RbNaIrF6 [P312, #149] / HISS (remark: without LO-TO splitting) / highest phonon wavenumber at q = 0 (without LO–TO splitting) 637 cm⁻¹
alpha-PbO2-type SnO2 [Pbcn], -4.5% biaxial strain in the (100) plane, other dimensions held / DFT-r2SCAN / average nearest-neighbor distance 1.977 Å / shortest Sn–neighbor distance in the first coordination shell 1.977 Å / longest Sn–neighbour distance in the first coordination sphere 2.072 Å
B2AsP [P-4m2, #115] / DFT-HSE06 / elastic tensor component C33 331.4 GPa / elastic tensor component C44 178.1 GPa / Poisson's ratio (Hill) 0.130 / Vickers hardness predicted by an empirical model 23.57 GPa / polycrystalline longitudinal elastic wave velocity v_l 9.322 km s⁻¹ / speed of sound (shear waves, polycrystal) 6.078 km s⁻¹
ordered Ba3Mo0.5W0.5O6 [R-3, #148], +2% biaxial strain in the (10-10) plane / TASK / m_e* 2.24 m_e